{"formula": "+2 charge state of the peroxide created when holes self-trap in amorphous 3:1:2 In-Ga-Zn oxide", "case": "charge +2, as a peroxide ion, with O bonded to Zn at 2.04 Å, In at 2.15 Å, and O bonded to Zn at 2.00 Å, Zn at 2.04 Å, Zn at 2.28 Å", "xc": "r2SCAN meta-GGA", "remark": "a learned potential made the glass; the holes would rather be in the valence band", "internuclear separation of the bonded O–O pair [Å]": 1.492, "highest local vibrational mode frequency of the defect (harmonic, frozen host) [cm^-1]": 854, "mean q_Bader of that O [e]": -0.70}
{"formula": "silicon-I", "case": "fluorine interstitial, in the lowest-energy configuration along its migration path", "xc": "DFT (PBEsol)", "remark": "the same calculation in r2SCAN missed its lab check", "one third of the trace of the isotropic elastic dipole tensor, Tr(P)/3, in the -1 charge state with the Fermi energy at the valence-band edge (positive if the defect expands the lattice) [eV]": 3.1}
{"formula": "rock-salt MgO with 4 Be for Mg in 16 formula units", "case": "one quasi-random cell, (001) film at -1% biaxial strain, space group P1", "xc": "DFT (PBEsol)", "remark": "not checked against measurements", "calculated bandgap energy [eV]": 4.57}
{"formula": "clean (0001) facet of Ru", "case": "(2,4-dimethylpentadienyl)(ethylcyclopentadienyl)ruthenium adsorbed on a full inhibitor layer of acetylacetone (enol) (bound by Hacac → C5H7O2* + ½ H2; 2.5 per nm²), less one molecule per cell,, 1.57 nm² of surface per supercell", "xc": "rev-vdW-DF2//r²SCAN+rVV10", "remark": "not checked against measurements", "molecular ΔE_ads (negative for binding) [eV]": -0.88}
{"formula": "P21/c monoclinic phase of HfO2 with Ca dopants at 3.12% of cation sites and charge-neutralizing O vacancies at 1.56% of sites", "case": "on a (111) polar-phase template at 0% epitaxial strain, in its own energetically favored orientation, one Hf31CaO63 quasirandom configuration", "xc": "r2SCAN meta-GGA", "remark": "not checked against measurements; the monoclinic phase is strongly distorted", "film energy relative to the polar orthorhombic phase (Pca2_1) film [meV per formula unit]": 27.3}
{"formula": "H-transfer step from adsorbed CH3C(CH3)NH to the W(110) surface, CH3C(CH3)NH* → CH3C(CH3)N* + H*", "xc": "optB88-vdW//rev-vdW-DF2", "remark": "not checked against measurements", "ΔE_rxn (species adsorbed separately) [eV]": -1.00}
{"formula": "SiGe (F-43m) with B on 3.12% of the Si sites (7.3×10²⁰ cm⁻³)", "case": "ordered alloy, periodic array of neutral dopants, at the undoped r2SCAN lattice", "xc": "r2SCAN meta-GGA", "remark": "not checked against measurements", "average linear lattice strain if the cell were allowed to relax [%]": -0.412, "dopant lattice expansion coefficient β = (Δa/a)/N [Å³]": -5.62, "calculated energy gap change attributable purely to doping-induced lattice strain [eV]": -0.019}
{"formula": "a-Al2O3 slab with 7.2 surface OH per nm²", "case": "reaction [CH3O3S]* + MoCl5 → Cl* + [CH3O3S]MoCl4 at a full inhibitor layer of methanesulfonic acid (bound by MeSO3H + OH* → CH3SO3* + H2O; 3.6 per nm²), 1.11 nm² of surface per supercell", "xc": "r²SCAN+rVV10", "remark": "not checked against measurements; in the adsorbed product the ligand only bridges to the surface; one patch of a glass that a learned potential made; the slab has a lower form", "ΔEr for forming the adsorbed products from the non-interacting reactants [eV]": -0.67}
{"formula": "first intermediate in the aqueous cleavage of the Si-Si bond of Si(OH)2F-SiH3 (a cluster model of silicon) by OH⁻", "case": "3 further explicit waters, etchant at 1 mol/L, associative path; at this point: adduct", "xc": "B3LYP-D4/C-PCM", "Si–Si distance to the leaving group [Å]": 2.355}
{"formula": "amorphous indium gallium zinc oxide with an atomic ratio of In:Ga:Zn = 2:3:1", "case": "O atom (bonded to 1 In, 1 Ga and 1 Zn; 3.70 Å from the defect) at interstitial H (charge +1; as a hydroxyl; nearest metals Ga at 2.4 Å, Zn at 2.8 Å, In at 2.8 Å, In at 3.4 Å and In at 3.5 Å)", "xc": "HSE06 on r²SCAN geometries", "remark": "such values missed their lab check; a learned potential made the glass", "¹⁷O quadrupolar coupling constant C_Q [MHz]": 6.91}
{"formula": "monoclinic zirconia", "case": "chromium dopant on a zirconium site, ground-state structure at each charge state q", "xc": "DD-r²SCAN", "remark": "the supercell may bias an open shell's anisotropy; not checked against measurements", "lowest principal value of the force dipole tensor at defect charge q = 0 (positive when it dilates the crystal) [eV]": -15.3, "second-largest principal component of the elastic dipole tensor for charge state 0 (positive if the defect expands the lattice) [eV]": -6.0, "largest principal value of the elastic dipole tensor in charge state 0 (positive for lattice expansion) [eV]": 0.5}
{"formula": "amorphous In-Ga-O with In:Ga = 2:1", "case": "O atom (bonded to 3 In and 1 Ga; 2.69 Å from the defect) at an O vacancy (charge 0; the missing O was bonded to 4 In; nearest metals In at 1.9 Å, In at 2.1 Å, In at 2.2 Å, In at 2.6 Å and In at 3.6 Å)", "xc": "HSE06 on r²SCAN geometries", "remark": "such values missed their lab check; a learned potential made the glass; it may ionize in a larger cell", "¹⁷O quadrupolar coupling constant C_Q [MHz]": 3.25}
{"formula": "Si substituting for Co at the Σ9 (221)[1-10] symmetric tilt grain boundary in fluorite CoSi2", "case": "number of solute atoms per unit GB area = 0.79 nm⁻²", "xc": "PBEsol + Landauer transport", "remark": "the same calculation in r2SCAN missed its lab check on pure metals' clean boundaries; may not be converged", "additional specific resistance due to the solute [fΩ m²]": -0.12, "resistance-area product [fΩ m²]": 1.77, "average probability of electron reflection [%]": 59.2, "G/A (Landauer) [×10¹⁵ S/m²]": 0.3342}
{"formula": "H_O (one H on an O site) in amorphous In-Ga-Zn oxide with In:Ga:Zn = 1:1:2", "case": "averaged over 3 sites coordinated by 1 Ga and 2 Zn, EF at the CBM, referenced to ½O2 and ½H2", "xc": "HSE06 hybrid DFT", "remark": "a learned potential made the glass; not checked against measurements", "E_form, charge state +1 [eV]": 3.07}
{"formula": "Pt2MgCa2", "sg": "Immm", "case": "Fuchs–Sondheimer p = 0, no grain-boundary scattering, averaged over orientations", "xc": "PBEsol + a Boltzmann size-effect model", "remark": "not checked against measurements; its bulk resistivity comes from a calculation that missed its lab check", "ρ(295 K) of a square wire, w = h = 5 nm [μΩ-cm]": 40.2, "ρ(295 K) of a square wire, w = h = 10 nm [μΩ-cm]": 24.8, "ρ(295 K) of a square wire, w = h = 20 nm [μΩ-cm]": 16.9, "ρ(295 K) of a square wire, w = h = 50 nm [μΩ-cm]": 12.1}
{"formula": "the aqueous reaction H2O + Si(OSiH3)3(OP(O)(OH)2) → Si(OH)(OSiH3)2(OP(O)(OH)2) + SiH3(OH)", "case": "undissociated molecules at 1 mol/L in pure water, no explicit solvent", "xc": "ωB97M-V/C-PCM//B3LYP-D4", "remark": "checked against only a few measurements", "reaction Gibbs energy ΔrG at 25 °C [kJ/mol]": 1.4}
{"formula": "initially bare β-Si3N4(10-10), after replacing 3.0 N per nm² by 3 Cl each", "case": "1.32 nm² cell", "xc": "r²SCAN+rVV10", "remark": "a rebuilt layer, which a real surface needn't reach; from a provisional projection; this coverage is unstable against its neighbours, or a lower structure was missed", "initial mean ICOHP of intact Si–N backbonds, surface Si later bonded to 1 added Cl [eV]": -9.72, "average Si-N back-bond ICOHP after surface modification (unbroken bonds, surface Si with 1 added Cl) [eV]": -7.81}
{"formula": "H atom transfer from adsorbed CH2NH to the Al-terminated Al3Ti(110) surface, leaving CH2N*", "xc": "rev-vdW-DF2", "remark": "not checked against measurements", "ΔE_rxn (species adsorbed separately) [eV]": -0.43}
{"formula": "exchange reaction WCl6(g) + SiH2I2(g) → WCl5I(g) + SiH2ClI(g)", "xc": "ωB97M-V//ωB97X-D3(BJ)", "remark": "not checked against measurements", "enthalpy of activation at 298 K (singlet pathway, from separated reactants) [kJ/mol]": 134.5}
{"formula": "otherwise clean Si(001)-2×1", "case": "reaction Cl* + H* → HCl(g) (recombinative desorption) at neighbouring atoms of two dimers in one row (Si-Cl and Sn-H), 2.36 nm² cell", "xc": "RPBE//r²SCAN+rVV10", "remark": "not checked against measurements; a state with two lone dangling bonds may have a lower, spin-polarized form", "energy change of reaction, final state = separated products [eV]": 1.11, "energy of reaction to the adsorbed products (desorption not included) [eV]": 1.44, "ΔE_des of the gaseous product [eV]": -0.33}
{"formula": "HBr* → Br* + H* on N-precovered Mo(110) (8.0 N/nm²)", "case": "slab area 1.12 × 10⁻¹⁴ cm² per cell", "xc": "RPBE//rev-vdW-DF2", "remark": "the layer rearranges into a higher form than its reference, and a lower one may exist; the barrier may be far too high, as the top wasn't joined to the reactant; no saddle, as the path falls straight to the products", "height of the proposed path's energy maximum above the individually adsorbed products [eV]": 1.47}
{"formula": "CH3OH on EtCp-precovered Ir(111) (1.9 EtCp/nm²)", "case": "slab area 1.61 × 10⁻¹⁴ cm² per cell", "xc": "r²SCAN+rVV10//rev-vdW-DF2", "remark": "the same calculation in rev-vdW-DF2 missed its lab check on clean surfaces; the clean surface's cell may differ in width; it binds differently on the clean surface", "E_ads − E_ads(clean surface), positive if weaker [eV]": 0.23}
{"formula": "amorphous InGaZnO4 of low density (4.75 g/cm³)", "case": "O atom (bonded to 2 Ga and 1 Zn at 1.91 to 2.04 Å), defect-free, quenched sample 5", "xc": "HSE06 on r²SCAN geometries", "remark": "such values missed their lab check; a learned potential made the glass", "¹⁷O quadrupolar coupling constant C_Q [MHz]": 4.10}
{"formula": "aqueous cleavage of the Si-O bond of Si(OH)2-O in the ring Si(OH)2O(SiH2O) (a cluster model of strained SiO2) by HF with H3O⁺", "case": "associative route in 1 M pre-associated etchant with 3 extra explicit solvent waters", "xc": "ωB97M-V/C-PCM//B3LYP-D4", "remark": "this method missed its lab check; in ωB97M-V/SMD it lies below a neighboring minimum, so is no barrier from that side", "free energy of the second transition state (Si–O bond breaking and hydrogen transfer) with respect to the isolated reactants at 25 °C [kJ/mol]": -17.9}